DFT results

We ran r2SCAN+U, at the ground state's structure on Sr3PO4N (P63mc) and found that its estimated depth of the Eu²⁺ 5d level below the conduction band minimum is 0.63 eV.
When SrHBr (P4/nmm) is calculated with r2SCAN+U, at the ground state's structure, the estimated depth of the Eu²⁺ 5d level below the conduction band minimum is 0.48 eV.
We ran r2SCAN+U ΔSCF estimate on K2SiH3Br (R3m) (site: K2) and found that its estimated depth of the Eu²⁺ 5d level below the conduction band minimum is 1.25 eV.
We ran r2SCAN+U, at the ground state's structure on SrAl2S4 (I-4) and found that its estimated depth of the Eu²⁺ 5d level below the conduction band minimum is 1.03 eV.
When SrHCl (P4/nmm) is calculated with r2SCAN+U, at the ground state's structure, the estimated depth of the Eu²⁺ 5d level below the conduction band minimum is 0.20 eV.
When SrCaSiSe2S2 (Pnma) is calculated with r2SCAN+U, at the ground state's structure, the estimated depth of the Eu²⁺ 5d level below the conduction band minimum is 0.48 eV.
When K8OBr6 (Fm-3m) (site: K1) is calculated with r2SCAN+U ΔSCF estimate, the estimated depth of the Eu²⁺ 5d level below the conduction band minimum is 0.32 eV.
When SrBr2 (P4/n) is calculated with r2SCAN+U, at the ground state's structure, the estimated depth of the Eu²⁺ 5d level below the conduction band minimum is 1.29 eV.
We ran r2SCAN+U, at the ground state's structure on K2SiS3 (C2/m) and found that its estimated depth of the Eu²⁺ 5d level below the conduction band minimum is 0.77 eV.
When K4NaAlO4 (I222) (site: K) is calculated with r2SCAN+U ΔSCF estimate, the estimated depth of the Eu²⁺ 5d level below the conduction band minimum is 0.49 eV.
When K4Ca(CN2)3 (Im-3m) is calculated with r2SCAN+U, at the ground state's structure, the estimated depth of the Eu²⁺ 5d level below the conduction band minimum is 1.19 eV.
When K5AlO4 (I222) is calculated with r2SCAN+U, at the ground state's structure, the estimated depth of the Eu²⁺ 5d level below the conduction band minimum is 0.30 eV.